We ran harmonic transition-state theory on r2SCAN+rVV10//rev-vdW-DF2 on the decomposition of surface-bound HCOOH to surface-bound HCOO and H on Mo(110) with 7.1 coadsorbed CO per nm² (periodic surface cell of 1.12 square nanometres) (remark: the same calculation in rev-vdW-DF2 missed its lab check on clean surfaces' barriers; the layer rearranges into a higher form than its reference, and a lower one may exist; any barrier to entering the layer is left out) and found that its log10(s_r) at 300 °C, with s_r the reactive sticking coefficient without blocking by the layer is 0.0.